First-principles data

Ru (ruthenium metal) (space group P63/mmc, hexagonal), vanadium on a ruthenium site at an I1-type (0001) stacking fault
functional: RPBE on r2SCAN geometries
remark: not checked against measurements; the reference site may not be converged
E_seg at the site nearest the fault plane, negative for binding: -0.022 eV
E_seg at the most stable site near the fault, negative for binding: -0.026 eV

single As-for-Si substitution in the terminating Co/Si plane of CoSi(100)
functional: rev-vdW-DF2
remark: this method missed its lab check on pure metals
segregation energy relative to the equivalent site 4.4 Å below the surface (negative if this site is favored): -1.49 eV

Cu (copper) (space group Fm-3m, cubic), Hf solute atom at an Cu lattice site, coherent TB on (111),
functional: RPBE on r2SCAN geometries
remark: not checked against measurements
E_seg at the site nearest the fault plane, negative for binding: 0.003 eV
E_seg at the most stable site near the fault, negative for binding: -0.019 eV

Al (aluminum) (space group Fm-3m, cubic), Pt solute atom at an Al lattice site, coherent TB on (111),
functional: PBEsol on rescaled r2SCAN geometries (VASP)
remark: not checked against measurements
E_seg at the site nearest the fault plane, negative for binding: 0.000 eV
E_seg at the most stable site near the fault, negative for binding: -0.029 eV

SiC (space group P63mc), V on Si's site at the triple Shockley stacking fault (5,3) on (0001), 4H polytype, Zhdanov numbers counted towards the Si face, charge +1
functional: r2SCAN (VASP)
remark: not checked against measurements; uncertain by about 0.01 eV from the potential step across the fault
energy change on moving the guest from a bulk cubic site on its lower-energy side of the polar fault to the site nearest the fault plane (negative if bound): 0.141 eV
energy change on moving the guest from a bulk cubic site on its lower-energy side of the polar fault to the lowest-energy site near the fault (negative if bound): 0.082 eV

GaAs (gallium(III) arsenide) (space group F-43m, cubic), vacant As site at the coherent twin boundary lying on the (111) plane, ortho-twin, in the +1 charge state
functional: r2SCAN (VASP)
remark: not checked against measurements; uncertain by about 0.005 eV from the potential step across the fault
dopant segregation energy at the site closest to the fault plane, taken from the side of the polar fault with the lower dopant energy, negative values meaning segregation is favored: -0.042 eV
dopant segregation energy at the most favorable site near the fault, taken from the side of the polar fault with the lower dopant energy, negative values meaning segregation is favored: -0.050 eV

W in place of one Ni atom in the top plane of the Ni-terminated δ-Ni2Si(100) surface, axes b < a < c
functional: r2SCAN+rVV10 on rescaled rev-vdW-DF2 geometries
remark: the same calculation in rev-vdW-DF2 missed its lab check on pure metals; run without spin, though it may be magnetic
segregation energy relative to the equivalent site 4.4 Å below the surface (negative if this site is favored): 0.91 eV

W (space group Im-3m), Mo on W's site at the top of the slip by 1/2[1-11] on (110)
functional: PBEsol on r2SCAN geometries
remark: not checked against measurements
E_seg at the site nearest the fault plane, negative for binding: -0.036 eV